Computed values

compound	symmetry	system	theory	electron affinity [eV]
ZrS2	R-3m	sheet, 2 layers	rVV10	5.51
Ag2HfCl6	P-31m, no. 162	freestanding sheet, 3 layers thick	r2SCAN+D3(BJ)	4.12
BaCaAsF	-	(101) film, about 8 Å thick (on the ordered crystal's own axes)	HSE06	1.79
1T-HfSe2	P-3m1, no. 164	freestanding sheet, 4 layers thick	PBE0@PBE	4.38